Simulation summary

Formula; Symmetry; Case; Functional; Remark; PL band width W(0 K) for electron capture by the +2 state [eV]; Spectral width of the emission at T = 0 K (h⁺ capture, initial q = +1) [eV]
zinc-blende gallium(III) arsenide; F-43m; Mo at an interstitial site, total magnetization (μB): 2 for q = +2, 1 for q = +1; DD-r²SCAN; such values missed their lab check; 0.11; 0.11